Simulation summary

Within HSE06 with spin–orbit coupling, p-type transport in cotunnite hafnium dioxide (Pnma) is found to have a Seebeck coefficient at room temperature and a carrier concentration of 1e+18 cm⁻³ of 594 μV/K, a Seebeck coefficient at room temperature and a carrier concentration of 1e+19 cm⁻³ of 400 μV/K, a Seebeck coefficient at room temperature and a carrier concentration of 1e+20 cm⁻³ of 233 μV/K and a Seebeck coefficient at room temperature and a carrier concentration of 1e+21 cm⁻³ of 127 μV/K.
Within HSE06 with spin–orbit coupling, p-type transport in PbZr3O4F6 (Fm-3m) is found to have a Seebeck coefficient at room temperature and a carrier concentration of 1e+18 cm⁻³ of 466 μV/K, a Seebeck coefficient at room temperature and a carrier concentration of 1e+19 cm⁻³ of 271 μV/K, a Seebeck coefficient at room temperature and a carrier concentration of 1e+20 cm⁻³ of 99 μV/K and a Seebeck coefficient at room temperature and a carrier concentration of 1e+21 cm⁻³ of 25 μV/K.
Within HSE06 with spin–orbit coupling, holes in ScTaCo2Sb2 (Pmn21) is found to have a Seebeck coefficient at room temperature and a carrier concentration of 1e+18 cm⁻³ of 522 μV/K, a Seebeck coefficient at room temperature and a carrier concentration of 1e+19 cm⁻³ of 325 μV/K, a Seebeck coefficient at room temperature and a carrier concentration of 1e+20 cm⁻³ of 140 μV/K and a Seebeck coefficient at room temperature and a carrier concentration of 1e+21 cm⁻³ of 72 μV/K.
Holes in SrNb8O14 (Pbam) was studied in r²SCAN with spin–orbit coupling (remark: The undoped crystal's own electrons and holes change the coefficient by 10 μV/K or more up to 10¹⁸ per cm³ at 300 K, up to 10²⁰ at 600 K and up to 10²¹ at 900 K, and the second set's often at heavier doping and lower temperature too. Those values, of which some even have their sign reversed, hang on the gap, and on giving electrons and holes the same relaxation time. r2SCAN usually makes a gap too narrow. HSE06 gives these bands a gap of 0.92 eV), where its Seebeck coefficient at room temperature and a carrier concentration of 1e+18 cm⁻³ equals 676 μV/K, its Seebeck coefficient at room temperature and a carrier concentration of 1e+19 cm⁻³ equals 536 μV/K, its Seebeck coefficient at room temperature and a carrier concentration of 1e+20 cm⁻³ equals 338 μV/K and its Seebeck coefficient at room temperature and a carrier concentration of 1e+21 cm⁻³ equals 142 μV/K.
P-type transport in half-Heusler TaCoSn (F-43m) was studied in r²SCAN with spin–orbit coupling (remark: The undoped crystal's own electrons and holes change the coefficient by 10 μV/K or more up to 10¹⁸ per cm³ at 900 K, and the second set's often at heavier doping and lower temperature too. Those values hang on the gap, and on giving electrons and holes the same relaxation time. HSE06 gives these bands a gap of 1.44 eV), where its Seebeck coefficient at room temperature and a carrier concentration of 1e+18 cm⁻³ equals 724 μV/K, its Seebeck coefficient at room temperature and a carrier concentration of 1e+19 cm⁻³ equals 526 μV/K, its Seebeck coefficient at room temperature and a carrier concentration of 1e+20 cm⁻³ equals 329 μV/K and its Seebeck coefficient at room temperature and a carrier concentration of 1e+21 cm⁻³ equals 153 μV/K.
N-type carriers in PdPt3Se8 (R-3m) was studied in r²SCAN with spin–orbit coupling (remark: The undoped crystal's own electrons and holes change the coefficient by 10 μV/K or more up to 10²⁰ per cm³ at 300 K, up to 10²⁰ at 600 K and up to 10²⁰ at 900 K, and the second set's often at heavier doping and lower temperature too. Those values hang on the overlap, and on giving electrons and holes the same relaxation time. r2SCAN can close a real gap. HSE06 gives these bands a gap of 0.06 eV), where its Seebeck coefficient at room temperature and a carrier concentration of 1e+18 cm⁻³ equals -23 μV/K, its Seebeck coefficient at room temperature and a carrier concentration of 1e+19 cm⁻³ equals -27 μV/K, its Seebeck coefficient at room temperature and a carrier concentration of 1e+20 cm⁻³ equals -55 μV/K and its Seebeck coefficient at room temperature and a carrier concentration of 1e+21 cm⁻³ equals -26 μV/K.
P-type transport in magnesium germanium nitride (I-42d) was studied in HSE06 with spin–orbit coupling, where its Seebeck coefficient at room temperature and a carrier concentration of 1e+18 cm⁻³ equals 557 μV/K, its Seebeck coefficient at room temperature and a carrier concentration of 1e+19 cm⁻³ equals 367 μV/K, its Seebeck coefficient at room temperature and a carrier concentration of 1e+20 cm⁻³ equals 217 μV/K and its Seebeck coefficient at room temperature and a carrier concentration of 1e+21 cm⁻³ equals 111 μV/K.
N-type carriers in YCuMgTe3 (P21/m) was studied in r²SCAN with spin–orbit coupling (remark: The undoped crystal's own electrons and holes change the coefficient by 10 μV/K or more up to 10¹⁸ per cm³ at 600 K and up to 10¹⁹ at 900 K, and the second set's often at heavier doping and lower temperature too. Those values hang on the gap, and on giving electrons and holes the same relaxation time. r2SCAN usually makes a gap too narrow. HSE06 gives these bands a gap of 0.88 eV), where its Seebeck coefficient at room temperature and a carrier concentration of 1e+18 cm⁻³ equals -399 μV/K, its Seebeck coefficient at room temperature and a carrier concentration of 1e+19 cm⁻³ equals -208 μV/K, its Seebeck coefficient at room temperature and a carrier concentration of 1e+20 cm⁻³ equals -65 μV/K and its Seebeck coefficient at room temperature and a carrier concentration of 1e+21 cm⁻³ equals -30 μV/K.
P-type transport in SrYCuTe2Se (Cmcm) was studied in r²SCAN with spin–orbit coupling (remark: The undoped crystal's own electrons and holes change the coefficient by 10 μV/K or more up to 10¹⁸ per cm³ at 900 K, and the second set's often at heavier doping and lower temperature too. Those values hang on the gap, and on giving electrons and holes the same relaxation time. r2SCAN usually makes a gap too narrow. HSE06 gives these bands a gap of 1.10 eV), where its Seebeck coefficient at room temperature and a carrier concentration of 1e+18 cm⁻³ equals 406 μV/K, its Seebeck coefficient at room temperature and a carrier concentration of 1e+19 cm⁻³ equals 224 μV/K, its Seebeck coefficient at room temperature and a carrier concentration of 1e+20 cm⁻³ equals 103 μV/K and its Seebeck coefficient at room temperature and a carrier concentration of 1e+21 cm⁻³ equals 28 μV/K.
N-type carriers in Cs3(NH3)4F3 (I-43d) was studied in r²SCAN with spin–orbit coupling, where its Seebeck coefficient at room temperature and a carrier concentration of 1e+18 cm⁻³ equals -389 μV/K, its Seebeck coefficient at room temperature and a carrier concentration of 1e+19 cm⁻³ equals -199 μV/K and its Seebeck coefficient at room temperature and a carrier concentration of 1e+20 cm⁻³ equals -61 μV/K.
Within HSE06 with spin–orbit coupling, n-type carriers in tetragonal barium tungsten oxide is found to have a Seebeck coefficient at room temperature and a carrier concentration of 1e+18 cm⁻³ of -678 μV/K, a Seebeck coefficient at room temperature and a carrier concentration of 1e+19 cm⁻³ of -481 μV/K, a Seebeck coefficient at room temperature and a carrier concentration of 1e+20 cm⁻³ of -289 μV/K and a Seebeck coefficient at room temperature and a carrier concentration of 1e+21 cm⁻³ of -133 μV/K.
P-type transport in AgTeSe3 (C2/m) was studied in r²SCAN with spin–orbit coupling (remark: The undoped crystal's own electrons and holes change the coefficient by 10 μV/K or more up to 10²⁰ per cm³ at 300 K, up to 10²⁰ at 600 K and up to 10²¹ at 900 K, and the second set's often at heavier doping and lower temperature too. Those values, of which some even have their sign reversed, hang on the overlap, and on giving electrons and holes the same relaxation time. r2SCAN can close a real gap. HSE06 gives these bands a gap of 0.16 eV), where its Seebeck coefficient at room temperature and a carrier concentration of 1e+18 cm⁻³ equals -16 μV/K, its Seebeck coefficient at room temperature and a carrier concentration of 1e+19 cm⁻³ equals -8 μV/K, its Seebeck coefficient at room temperature and a carrier concentration of 1e+20 cm⁻³ equals 48 μV/K and its Seebeck coefficient at room temperature and a carrier concentration of 1e+21 cm⁻³ equals 20 μV/K.